Calculated properties

| Compound | Symmetry | Case | Functional | Remark | Substitution energy [eV] |
|---|---|---|---|---|---|
| BaIr₈P₄ | P1̄, No. 2 | tellurium at the phosphorus position, 1 in 8 | LDA | doubtful: it includes the strain energy of another functional's geometry | 3.1 |
| In₅P₃S₃ | Pm, No. 6 | lead at the indium position (next to 1 P and 3 S), 1 in 15 | PBEsol | - | 1.4 |
| SnGe5 | P1 | Si substituting for Sn (site 2 of 2), 1 in 6 | MACE-MPA-0 (machine-learned potential) | - | 0.0 |
| SeS (selenium monosulfide) | P2₁2₁2₁, No. 19 | antimony at the selenium position (site 2 of 2), 1 in 16 | LDA | doubtful: it includes the strain energy of another functional's geometry | 0.3 |
| A15 triniobium aluminide | - | gold at the niobium position, 1 in 24 | MS-B86bl | doubtful: it includes the strain energy of another functional's geometry | -0.8 |
| Pt₂Se₃Te | C2/m, No. 12 | chromium at the platinum position (next to 5 Se and 1 Te), 1 in 12 | r2SCAN+rVV10 | - | -0.8 |
| Hf₄Co₇Ge₆ | Im3̄m, No. 229 | titanium at the hafnium position, 1 in 8 | TM | doubtful: it includes the strain energy of another functional's geometry | 0.4 |
| Sc₂NO | R3̄m, No. 166 | tungsten at the scandium position, 1 in 26 | HSE06 | - | 4.6 |
| ZrNbNO₃ | P2₁, No. 4 | hafnium at the zirconium position, 1 in 4 | PBEsol | - | -0.1 |
| Cu3NbSeTe3 | R3m | Br substituting for Se, 1 in 4 | PBEsol | - | 1.1 |
| MgCdZnO₃ | C2/m, No. 12 | calcium at the magnesium position, 1 in 6 | PET-OMat-S (machine-learned potential) | - | -0.7 |
| epsilon-titanium monoxide | - | gadolinium at the titanium position (6-fold site), 1 in 18 | HSE06 | doubtful: it includes the strain energy of another functional's geometry | 1.2 |
| Y2ScAlO6 | R-3 | Pb substituting for Sc, 1 in 4 | PBEsol | - | 8.6 |
| HfTiAsP | P-6m2 | Sc substituting for Hf, 1 in 8 | PET-MAD-S 1.6 (machine-learned potential) | - | -0.5 |
| Ni6GeTe2 | I4mm | Se substituting for Te (8-fold site), 1 in 8 | r2SCAN+SOC | doubtful: it includes the strain energy of another functional's geometry | -0.2 |
| Nb₃S₄ | P6₃/m, No. 176 | zirconium at the niobium position, 1 in 12 | PET-OMat-S (machine-learned potential) | - | -1.0 |